Calculated properties

Al4W in Cm, no. 8 by r2SCAN -> net magnetic moment μ 0.00 μB per atom
PtIr3YCa in R3m, no. 160 by r2SCAN -> net magnetic moment μ 0.00 μB per atom